DFT results

Calculations on Ni-site Fe in MgNiSi (space group Pnma, No. 62) (1 in 8) with HSE06 hybrid DFT yield an electronic density of states near the Fermi level (within about 0.4 eV) of 0.260 states/eV per atom.
Calculations on P-site C in Rb<sub>2</sub>Mg<sub>3</sub>GeP<sub>4</sub> (space group C222, No. 21) (1 in 16) with DFT (PBEsol) yield a total spin moment m<sub>s</sub> of the cell of 1 μB and a maximum local spin moment of 0.395 μB.
Calculations on Sr<sub>3</sub>Mg<sub>3</sub>CdLa (space group I4mm, No. 107) with OFR2 yield an electronic density of states near the Fermi level (within about 0.4 eV) of 0.928 states/eV per atom.
With r2SCAN meta-GGA, we obtain for Se-site Sb in Cd<sub>2</sub>SeTe (space group Pmc2<sub>1</sub>, No. 26) (1 in 8) a substitutional energy of 2.24 eV.
With r2SCAN meta-GGA, we obtain for Se-site Zn (4-fold site) in Bi<sub>2</sub>Se<sub>3</sub>O<sub>10</sub> (space group C2/c, No. 15) (1 in 6) a theoretical widest band gap in the vicinity of the Fermi level of 2.611 eV and a theoretical electronic gap between occupied and empty levels of 0.040 eV.
Calculations on LaYRuCu (space group F-43m, No. 216) with optB86b-vdW yield an electronic density of states near the Fermi level (within about 0.2 eV) of 0.690 states/eV per atom and a mean Fermi speed of 4.510 10⁵ m/s.
With N12, we obtain for neutral B at an interstitial site in RuCoNiAl (space group I-4m2, No. 119) (32-atom cell, from the pure elements) (remark: doubtful: it includes the strain energy of another functional's geometry) a ΔE<sub>f</sub> of -0.75 eV.
With r2SCAN meta-GGA, we obtain for a (110)-oriented CsO surface (space group Cmce, No. 64) (10.6 Å film) an electron affinity χ of 0.46 eV.